DFT results

Cd substituting for Ag in Ag3NbS4 [P-43m] (1 in 12) was studied in DFT (PBEsol) (remark: doubtful: the moment doesn't fit the electron count, so bands are partly filled on this k-mesh), where its net spin magnetic moment per cell equals 0.502 Bohr magnetons and its maximum atom-resolved spin moment equals 0.127 Bohr magnetons. The (001) surface of AlLaPt [Pnma, No. 62] (15.6 Å film) was studied in DFT (PBEsol), where its surface energy γ equals 1.41 J/m2. ordered Sr0.8Ca0.2O [I4/m, No. 87] was studied in MACE-MPA-0 (machine-learned potential), where its E_form equals -2.89 eV atom⁻¹. Within DFT (PBEsol), the (010) surface of FePt3Cu2 [Cmmm] (11.7 Å film) is found to have a surface energy γ of 2.26 J/m2. Within DFT (r2SCAN), a thin film exposing the (11-20) face of Bi2HgSn (about 9 Å thick ({110} on the underlying cubic axes), with Zn for the outermost Hg) (remark: doubtful) is found to have an electronic density of states near the Fermi level (within about 0.2 eV) of 0.487 states/eV per atom. The (001) surface of KNO2 [P2_1/c, No. 14] (13.4 Å film) was studied in DFT (PBEsol), where its surface energy γ equals 0.10 J/m2. Within DFT-LDA, Mo2TaTi [Cmcm, No. 63] is found to have a computed band-gap energy of 0.00 eV. Within hybrid DFT (HSE06), the (11-20) surface of BaRh2Zn [R3m, No. 160] (8.7 Å film) is found to have a computed band-gap energy of 0.00 eV. La2Pt3Zn2 [P21/m] was studied in hybrid DFT (HSE06), where its electronic density of states near the Fermi level (within about 0.4 eV) equals 0.431 states/eV per atom. Cd2Hg2S5Zn [Cm, No. 8] was studied in MACE-MPA-0 (machine-learned potential), where its E_form equals -0.46 eV atom⁻¹. Within TM, HfIr4TiZn2 [I-4m2, No. 119] is found to have an electronic density of states near the Fermi level (within about 0.4 eV) of 0.392 states/eV per atom. Ge2SSe5Sn [Cm, No. 8] was studied in r2SCAN+D3(BJ), where its mean interatomic distance between tin and its 6 nearest neighbouring atoms equals 2.664 angstrom and its mean interatomic distance between germanium and its 6 nearest neighbouring atoms equals 2.543 angstrom.